{"compound": "atomic Cl adsorbed on α-cristobalite SiO2(101) with 4.9 Si-H per nm²", "system": "adsorbate surface density 0.61 × 10¹⁸ m⁻²", "method": "r2SCAN+rVV10", "remark": "at best metastable, as a reacted form is lower in r2SCAN+rVV10", "surface preparation energy (distortion to the adsorption geometry) [eV]": 0.48, "adsorbate-surface interaction energy E_int at the adsorbed geometry [eV]": -1.09, "nonlocal correlation contribution to the adsorption energy (dispersion) [eV]": -0.08, "adsorption-induced change in zero-point energy [eV]": 0.02, "maximum harmonic frequency of the adsorbate [cm-1]": 150}
{"compound": "low-density amorphous InGaZnO4 (5.53 g/cm³)", "system": "In atom (bonded to 6 O; 3.00 Å from the defect) at interstitial H (charge +1; as a hydroxyl; nearest metals Ga at 2.3 Å, Ga at 2.3 Å, Zn at 2.5 Å, In at 2.9 Å and In at 3.0 Å)", "method": "LAK on r2SCAN geometries", "remark": "such values missed their lab check, which had only other elements; a learned potential made the glass; includes a lasting rearrangement of the glass; the sign means little, as η is near 1", "¹¹⁵In quadrupole coupling C_Q (eQV_zz/h) [MHz]": 103}